First-principles data

the gas-phase dissociation Cu(acac)(CNMe)⁻ → Cu(acac) + CNMe⁻ (as loosely held pieces) (CNMe: methyl isocyanide, acac: acetylacetonato) was studied in ωB97M-V//ωB97X-D3(BJ) (remark: not checked against measurements; the ion is at best metastable; a dipole-bound anion wouldn't show in this basis), where its dissociation energy at 0 K equals 1.87 eV. The reaction O-H* + MoO2Cl2 → O-MoO2Cl* + HCl at a full inhibitor layer of pyridine (bound by pyridine → pyridine*; 2.1 per nm²), less one molecule per cell, on OH-terminated amorphous SiO2 (4.1 OH nm⁻²) (1.45 nm² supercell) was studied in optB88-vdW//r²SCAN+rVV10 (remark: not checked against measurements; one patch of a glass that a learned potential made; the slab has a lower form), where its transition-state energy (relative to the separated reactants) equals -0.25 eV, its activation barrier (from the adsorbed state) equals 0.95 eV, its reaction energy (from the separated reactants to the adsorbed products) equals -0.44 eV and its reaction energy (from the separated reactants to the separated products) equals -0.07 eV. Within DFT-r2SCAN, an O atom (bonded to 2 In, 1 Ga and 1 Zn; 3.34 Å from the defect) at an O vacancy (charge +2; the missing O was bonded to 1 Ga and 2 Zn; nearest metals Zn at 1.9 Å, Zn at 2.0 Å, Ga at 2.2 Å, Zn at 3.3 Å and Ga at 3.5 Å) in amorphous InGaZnO4 of low density (5.24 g/cm³) (remark: such values missed their lab check; a learned potential made the glass; the sign means little, as η is near 1) is found to have a quadrupole coupling C_Q of ¹⁷O of -2.04 MHz and a field-gradient asymmetry η of 0.92. an extra Ga atom in organosilicate glass (SiCOH) with CH2 as a quarter of its bridges (most stable site in each amorphous cell, cell-averaged) was studied in r²SCAN+rVV10 on r²SCAN geometries (remark: not checked against measurements; the glass is a bond-switching model; inside a band), where its transition level above valence band (+3/+1) equals -0.31 eV. An isolated [100] nanowire with a diameter of 0.42 nm, made of orthorhombic NiSi (Pnma, orthorhombic) (longitudinal transport at 300 K, one 6-atom Ni3Si3 unit per period) was studied in PBEsol on rescaled r²SCAN geometries (remark: not checked against measurements; partly reconstructed from the ideal cut), where its ballistic conductance (Fermi level shifted by -0.2 eV) equals 1.55 G₀, its ballistic conductance (Fermi level shifted by -0.1 eV) equals 0.433 G₀, its ballistic conductance (Fermi level shifted by +0.1 eV) equals 0.800 G₀ and its ballistic conductance (Fermi level shifted by +0.2 eV) equals 1.79 G₀. Hf0.5Zr0.5O2 (polar orthorhombic, No. 29) doped with Ga and Ta on 12.5% and 12.5% of the cation sites respectively (0 GPa, Hf12Zr12Ga4Ta4O64 quasirandom supercell, single configuration) was studied in r²SCAN+rVV10, where its mean static permittivity (at fixed strain) equals 25.8, its static permittivity along the long axis a (at fixed strain) equals 19.9, its static permittivity along b (at fixed strain) equals 28.3 and its static permittivity along the polar axis c (at fixed strain) equals 29.0. Within r²SCAN on HSE06 geometries, a vacancy of O next to a vacancy of O in MgO (Fm-3m) (charge +1, spin 1/2, about D2h symmetry, nucleus: O with 6 Mg at 2.09 to 2.13 Å, 2.09 Å from the atom with the most spin, mean of 8 alike) is found to have a quadrupole coupling eQVzz/h of ¹⁷O of -0.48 MHz and a net spin on the atom (in its Voronoi cell) of 0.015 electrons. Within ωB97M-V//ωB97X-D3(BJ), the formation of the HfCl2(O2CH)⁺/Cl⁻ ion pair in electron collisions with free HfCl3(O2CH) molecules (remark: not checked against measurements) is found to have a thermochemical threshold energy at 0 K of 8.25 eV.